rs-GaN with 6.25% Si and 2.08% charge-compensating vacancies on the cation sites, fully relaxed Ga44Si3N48 supercell, one special quasi-random structure | HSE06 on r²SCAN+rVV10 geometries (remark: the same calculation in r2SCAN+rVV10 missed its lab check) | energy referenced to the wurtzite polymorph: 891.3 meV per formula unit
amorphous InGaZnO4 with 6.9 OH per nm², tetrakis(dimethylamido)hafnium adsorbed on a full inhibitor layer of butanethiol (bound by BuSH + OH* → C4H9S* + H2O; 5.2 per nm²), 1.16 nm² cell | r²SCAN+rVV10 (remark: not checked against measurements; one patch of a glass that a learned potential made; the slab has a lower form) | E_ads of the molecule (negative = bound): -0.72 eV
hydrogenated amorphous silicon nitride (SiN:H) with 20% H (modelled as Si44N62H26), one Xe atom, at one cell's bottleneck, in a ring of 7 Si and 7 N atoms, centred 1.38 Å from the nearest atom of the undisturbed glass, closest contact Xe to H 2.28 Å | r²SCAN+rVV10 (remark: the glass is a bond-switching model; bonds of the glass change) | length of the diffusive jump over the energy barrier: 3.8 Å | maximum displacement of any glass atom between the initial and final states of the hop: 3.0 Å | ΔE‡ for that one hop from the shallower to the deeper site (coarser settings): 0.31 eV | ΔE‡ for that one hop from the deeper to the shallower site (coarser settings): 4.99 eV
pristine Mo(110), Si atom (in ClSi; bonded to Cl, and to 4 Mo of the surface; one of 2 alike) of reacted Si2Cl6 (split into 2 × ClSi (on Mo) and 4 × Cl (on Mo)), adsorbed at a surface density of 0.89 × 10¹⁴ per cm² | r²SCAN on r²SCAN+rVV10 geometries (remark: other products may be lower) | Bader effective charge of silicon in the ground state: 0.47 e | atoms-in-molecules (AIM) charge on Si with the core vacancy present and its charge counted: -0.13 e | screening electrons gained by the adsorbate with the core hole (Bader count, which overstates charge transfer): 1.35 | full span of initial-state Si 2p3/2 XPS shifts within the set of like atoms (highest − lowest): 0.10 eV
amorphous In-Ga-Zn oxide (In:Ga:Zn = 1:1:4), O atom (bonded to 1 In and 3 Zn; 3.79 Å from the defect) at interstitial H (charge -1; as H on metal; nearest metals Ga at 1.5 Å, Ga at 2.3 Å, Zn at 2.5 Å, Zn at 3.0 Å and Ga at 3.1 Å) | LAK on r²SCAN geometries (remark: such values missed their lab check; a learned potential made the glass; usually not the lowest form at this charge) | ¹⁷O quadrupole coupling C_Q (eQV_zz/h): 1.75 MHz
polar dissociation of B2(OH)4(g) to B(OH)2⁺ + B(OH)2⁻ by electron collision, parent molecule: tetrahydroxydiboron | CCSD(T)//ωB97X-D3(BJ) (remark: not checked against measurements) | thermodynamic threshold energy at 0 K: 10.64 eV
the gas-phase reaction Sb(OEt)3 → Sb(OEt)2 + OEt | ωB97M(2)//PBE0-D3(BJ) (remark: not checked against measurements) | bond dissociation enthalpy, ΔH_298: 327.4 kJ/mol
α-cristobalite SiO2(101) with 4.9 single silanols per nm², reaction O-SiMe3* + SiH2Cl2 → O-SiH2Cl* + SiMe3Cl (inhibitor's displacement; following O-H* + SiMe3(NMe2) → O-SiMe3* + HNMe2; the grafted Si is bonded to one O of the surface), 1.63 nm² cell | transition-state theory on ωB97M-V//r²SCAN+rVV10 (remark: not checked against measurements) | log rate (base 10, s⁻¹ per free site) with the gas at 1 Torr as the initial state, at 100 °C: -25.5 | log rate (base 10, s⁻¹ per free site) with the gas at 1 Torr as the initial state, at 200 °C: -20.3 | log rate (base 10, s⁻¹ per free site) with the gas at 1 Torr as the initial state, at 300 °C: -16.8 | log rate (base 10, s⁻¹ per free site) with the gas at 1 Torr as the initial state, at 400 °C: -14.4 | log10 of the rate coefficient in s⁻¹ for crossing the barrier out of the adsorbed state at 100 °C: -19.8 | log10 of the rate coefficient in s⁻¹ for crossing the barrier out of the adsorbed state at 200 °C: -13.4
silicon-I, interstitial Re (Re_i), charge -1, spin 1, about Td symmetry, nucleus: Si with 4 Si at 2.36 Å, 6.08 Å from the atom with the most spin, mean of 24 alike | r²SCAN on HSE06 geometries (remark: sensitive to the k-mesh; the isotropic part lacks core polarization) | isotropic HFCC of ²⁹Si: -4.88 MHz | axial component b of the ²⁹Si hyperfine tensor (A∥ = a + 2b): -0.33 MHz
an O vacancy near the interface of amorphous HfO2 on monolayer WSe2, 2.0 Å into the amorphous HfO2 from interface 1 | HSE06+D3(BJ) (remark: one site in one model; shallow levels aren't counted; the defect moves or rebonds away from this site; includes a wider rearrangement of the stack; a lower structure may be missing) | charge state stable throughout the bandgap of single-layer WSe2: 2 e
rock salt GaN with Sc on 33.3% of the cation sites, stress-free, one quasi-random Ga32Sc16N48 cell | PBEsol | cell length a: 4.315 Å
amorphous In-Zn-O with In:Zn = 1:1, Zn atom (bonded to 4 O at 1.89 to 2.01 Å), defect-free, melt-quenched sample 4 | HSE06 on r²SCAN geometries (remark: such values missed their lab check; a learned potential made the glass) | ⁶⁷Zn C_Q: 26.3 MHz